tetragonal Au2CuIn in #119
functional: HSE06
calculated band gap: 0.00 eV

Sr3Zn3Ga2 in Cmcm
functional: r²SCAN
interband ε2 (0.5 eV): 55
interband ε2 (0.75 eV): 35
interband ε2 (1 eV): 25
interband ε2 (1.25 eV): 26
interband ε2 (1.5 eV): 24
interband ε2 (2 eV): 18

tetragonal La2CoRhN in #123
functional: r²SCAN
quadrupole coupling size (Co): 116 MHz
highest NQR line (Co): 24.8 MHz
field gradient Vzz (Rh): -0.47 ×10²¹ V/m²
field gradient's asymmetry (Rh): 0.00
field gradient Vzz (N): 0.81 ×10²¹ V/m²
field gradient's asymmetry (N): 0.00

orthorhombic NaCdAs in #62
functional: r²SCAN
r2SCAN gap without the coupling: 0.09 eV

orthorhombic BaSrMgAsP in #36
functional: r2SCAN+rVV10
nearest neighbours (Mg–As): 2.66 Å
nearest neighbours (Mg–P): 2.74 Å
nearest neighbours (Sr–As): 3.03 Å
nearest neighbours (Ba–As): 3.18 Å

monoclinic Ca2MnPaO6 in #14
functional: r2SCAN+U shifted to the HSE06 gap
refractive index at long wavelengths: 2.01
electronic permittivity: 4.04
refractive index at 589 nm: 2.06
birefringence at long wavelengths: 0.100
birefringence at 589 nm: 0.116
Abbe number: 29

monoclinic Y4AsP2Se in #10
functional: r²SCAN
bulk modulus: 87 GPa

La5Al5Sn in P-6m2
functional: r²SCAN
reflectance (450 nm): 56 %
reflectance (550 nm): 56 %
reflectance (633 nm): 56 %
reflectance (650 nm): 56 %

tetragonal ScZnGa5 in #123
functional: r²SCAN
calculated band gap: 0.00 eV

rhombohedral ScVO3 in #148
functional: r2SCAN+U
Curie Weiss temperature: 55 K

triclinic VCl4 (vanadium tetrachloride) in #2
functional: r2SCAN+U+rVV10
bulk modulus: 9 GPa

orthorhombic AcTiAsO2 in #63
functional: r²SCAN
states at Fermi level with spin-orbit coupling: 0.011 per eV per atom